O vacancy with 2 N in place of 2 O beside it near the interface of amorphous La$_2$O$_3$ on amorphous SiO$_2$, 1.8 Å into the amorphous La2O3 from interface 1 by HISS (remark: one site in one model; the glass itself may hold the carrier; the defect moves or rebonds away from this site; includes a wider rearrangement of the stack; the same calculation in HSE06 missed its lab check) -> E(0/-2) − E$_V$, with E$_V$ of amorphous La$_2$O$_3$ 5.07 eV